Simulation summary

| Formula | Symmetry | Case | Method | Remark | Result | observed |
|---|---|---|---|---|---|---|
| Cd5Zn3S7Te | Cm | - | DFT (PBEsol) | - | energy of formation -0.62 eV/atom | - |
| BaSb4O6 | P4/mmm | - | hybrid DFT (HSE06) | doubtful: it includes the strain energy of another functional's geometry | energy of formation -1.22 eV/atom | - |
| ordered AlP0.2As0.8 | Imm2 | - | DFT (PBEsol) | - | lowest optical phonon at the zone centre (negative if imaginary) 74.31 cm⁻¹ | - |
| Sr2UCu2S5 | C2/m | +4.5% shear strain between [001] and [010] | optPBE-vdW | - | net moment 0.20 μB/atom | - |
| Ir2PbGa2 | P63/mmc | - | DFT (r2SCAN) | - | bulk modulus 131 GPa | - |
| Cu3ZnAl2 | Imma | - | DFT (LDA) | doubtful: it includes the strain energy of another functional's geometry | energy of formation -0.17 eV/atom | - |
| TiTaIrNi5 | Pmm2 | - | DFT (PBEsol) | - | bulk modulus 243 GPa | - |
| tetragonal tungstic oxide | P4/ncc | uniaxial [001] strain of +1.5% | vdW-DF3-opt1 | doubtful: the result may have an error that comes from the set-up or the analysis | mean electron mass 0.29 m_e | unstrained WO3 (P21/c): electron mass = 0.9 m_e (298 K, approximate value) |
| Ni3Au2AgSb2 | Amm2 | - | DFT (r2SCAN) | - | volume 16.9 Å³/atom | - |
| OsPd8 | I4/mmm | - | PET-OMat-S (machine-learned potential) | - | bulk modulus 174 GPa | - |
| CrMo2O8 | P-3m1 | - | r²SCAN+SOC | - | net moment 0.18 μB/atom | - |
| MnPdPtO6 | P-31c | ferromagnetic configuration | revPBE0 | - | net moment 0.33 μB/atom | - |
| In3AsS3 | P21/m | - | PET-MAD-S 1.6 (machine-learned potential) | without LO-TO splitting | top optical phonon 337 cm-1 | - |
| Zr3AlTe | Cmcm | - | HSEsol | - | density of states within about 0.2 eV of the Fermi level 0.544 states/eV per atom | - |
| ScCr2B6 | P6/mmm | - | hybrid DFT (HSE06) | - | lowest optical phonon at the zone centre (negative if imaginary) 144.3 cm⁻¹ | - |
| LaRuFeSi2 | I-4m2 | - | PET-OMat-S (machine-learned potential) | - | energy of formation -0.72 eV/atom | - |
| KInS2 | C2 | - | DFT (r2SCAN) | - | density 2.590 g/cm³; mean distance to the nearest neighbour 2.636 Å; lattice constant a 12.28 Å; lattice constant b 7.307 Å; lattice constant c 6.589 Å; β of the conventional cell 108.9 ° | - |
| V6Ru7 | R-3m | under uniaxial strain of +1.5% in the [0001] direction, other dimensions fixed | DFT (PBEsol) | - | density of states within about 0.4 eV of the Fermi level 1.069 states/eV per atom; energy relative to the unstrained cell 3.666 meV/atom; uniaxial stress, positive in tension 6.442 GPa | - |
| Pt3SSe5 | P31m | uniaxial [11-20] strain of +1% | HSE06+D3(BJ) | doubtful: it relaxed to a cell whose proportions differ from the given one's by over 8% | energy relative to the unstrained cell 0.925 meV/atom; uniaxial stress, positive in tension 1.552 GPa | - |
| V2Ir | I4/mmm | - | PET-OMat-S (machine-learned potential) | - | elastic constant C44 102.1 GPa; Poisson's ratio (Hill average) 0.347; longitudinal speed of sound in a polycrystal 5.275 km/s; transverse speed of sound in a polycrystal 2.554 km/s; elastic Debye temperature 357.4 K | - |
| Ti2Nb3Ru5 | P4/mmm | - | rVV10 | - | density of states within about 0.2 eV of the Fermi level 0.936 states/eV per atom | - |
| Sr3Zn3SeTeS4 | C2 | - | DFT (PBEsol) | - | volume 23.8 Å³/atom | - |
| Fe3InCd2 | P4/mmm | - | hybrid DFT (HSE06) | - | net moment 1.40 μB/atom | - |
| ZrSn5N8 | R-3m | - | DFT (r2SCAN) | - | mean electron mass 0.14 m_e | - |
| FeO4 | I-42m | - | HSE06+D3 | - | elastic constant C33 13.03 GPa; elastic constant C44 4.26 GPa; Poisson's ratio (Hill average) 0.216 | - |
| β-plumbous oxide | - | uniaxial [010] strain of -1% | r²SCAN+rVV10 | - | longest distance from O to its first shell of neighbours 2.474 Å; mean transverse strain 0.226 % | - |
| chalcopyrite magnesium germanium diarsenide | - | - | WC | - | mean electron mass 0.05 m_e | - |
| In5GaN3As3 | Cm | - | MACE-MPA-0 (machine-learned potential) | without LO-TO splitting | top optical phonon 444 cm-1 | - |
| C3Cl3N3 | C2/c | at 2 GPa | HSE06+D3 | - | calculated band gap 5.08 eV | - |
| LiLa2FeO6 | R-3 | (11-20) plane strained biaxially by -2% | DFT (PBEsol) | not the ground state | net moment 0.30 μB/atom | - |
| CuBiO2 | P63/mmc | - | DFT (PBEsol) | - | bulk modulus 107 GPa | - |
| RuNi2Pt2Pd | I4mm | - | hybrid DFT (HSE06) | - | net moment 0.44 μB/atom | - |